First-principles data

With DFT-r2SCAN, we obtain for MgAl$_2$V$_3$O$_8$ in R-3m a magnetic moment per atom of 0.0 μ_B/atom. Calculations on Nd$_6$Mg$_3$O$_2$N$_2$Se$_6$F$_2$ in P-1 with DFT-r2SCAN (remark: 4f moments left out) yield a magnetic moment per atom of 0.0 μ_B/atom. With DFT-r2SCAN, we obtain for PbGe$_2$O$_6$ in P-31m a magnetic moment per atom of 0.0 μ_B/atom. With DFT-r2SCAN, we obtain for TlHoW$_2$O$_8$ in C2/c (remark: 4f moments left out) a magnetic moment per atom of 0.0 μ_B/atom. Calculations on TaIr2AlSb2 in I-42d with r2SCAN+rVV10 yield a magnetic moment per atom of 0.0 μ_B/atom. Calculations on Ra3BiI3 in Pm-3m with r2SCAN+rVV10 yield a magnetic moment per atom of 0.0 μ_B/atom. With DFT (LDA), we obtain for LiCa$_2$Os$_3$ in P6$_3$/mmc a magnetic moment per atom of 0.0 μ_B/atom. Calculations on chalcopyrite BeSnP$_2$ with r2SCAN+rVV10 yield a magnetic moment per atom of 0.0 μ_B/atom. With DFT-PBEsol, we obtain for Y$_2$Pt$_4$GaPb in P-3m1 a magnetic moment per atom of 0.0 μ_B/atom. Calculations on CoPd$_2$Pt$_2$ in P2/m with DFT-r2SCAN yield a magnetic moment per atom of 0.7 μ_B/atom. Calculations on HgRh$_2$S$_4$ in Fd-3m with DFT-r2SCAN yield a magnetic moment per atom of 0.0 μ_B/atom. With DFT-HSE06, we obtain for TiSi$_2$O$_6$ in C2/c a magnetic moment per atom of 0.0 μ_B/atom. With DFT-r2SCAN, we obtain for K$_8$Tl$_3$Zn$_2$F$_{15}$ in I4mm a magnetic moment per atom of 0.0 μ_B/atom. Calculations on YIn$_7$O$_{12}$ in R3 with DFT-r2SCAN yield a magnetic moment per atom of 0.0 μ_B/atom. Calculations on TlTi5O4Te2 in P4/mmm with DFT-r2SCAN yield a magnetic moment per atom of 0.0 μ_B/atom. With DFT-PBEsol, we obtain for Mg$_5$Pd$_2$Pt$_4$Tl in P4/mmm a magnetic moment per atom of 0.0 μ_B/atom. Calculations on Al7Ge9Te8 in R3m with optB86b-vdW yield a magnetic moment per atom of 0.0 μ_B/atom. Calculations on RbGaPo$_2$ in C2/c with DFT-r2SCAN yield a magnetic moment per atom of 0.0 μ_B/atom. With DFT-HSE06, we obtain for CuGaSnSeS$_3$ in C2/m a magnetic moment per atom of 0.0 μ_B/atom. With r2SCAN+rVV10, we obtain for CuAlSiTe$_4$ in Pc a magnetic moment per atom of 0.0 μ_B/atom. With DFT-r2SCAN, we obtain for Hf$_5$BN$_3$ in R3m a magnetic moment per atom of 0.0 μ_B/atom. Calculations on KIn$_6$As$_5$Te$_2$ in P-4m2 with DFT-r2SCAN yield a magnetic moment per atom of 0.0 μ_B/atom. Calculations on Zr$_5$Tc$_4$ in I-43m with DFT-r2SCAN yield a magnetic moment per atom of 0.0 μ_B/atom. With r2SCAN+rVV10, we obtain for CdAlSbTe in Pmn2$_1$ a magnetic moment per atom of 0.0 μ_B/atom. With DFT-HSE06, we obtain for Si$_3$AsN$_3$ in P6$_3$mc a magnetic moment per atom of 0.0 μ_B/atom. With DFT-r2SCAN, we obtain for ScRhO$_3$ in P2$_1$/c a magnetic moment per atom of 0.0 μ_B/atom. With DFT-r2SCAN, we obtain for NaZr2TaN4 in R-3m a magnetic moment per atom of 0.0 μ_B/atom. Calculations on CaIrSn$_2$ in Cmcm with rev-vdW-DF2 yield a magnetic moment per atom of 0.0 μ_B/atom. With DFT-r2SCAN, we obtain for rhodium monosilicide in P6$_3$/mmc a magnetic moment per atom of 0.0 μ_B/atom. Calculations on Ti$_2$FeCo$_3$Ge$_2$ in Pn-3m with DFT-r2SCAN (remark: the magnetic order is undecided) yield a magnetic moment per atom of 0.4 μ_B/atom. With DFT-r2SCAN, we obtain for Ir2HgAs2 in I4/mmm a magnetic moment per atom of 0.0 μ_B/atom. Calculations on Sc$_2$TlB$_3$ in P-3m1 with DFT-r2SCAN yield a magnetic moment per atom of 0.0 μ_B/atom.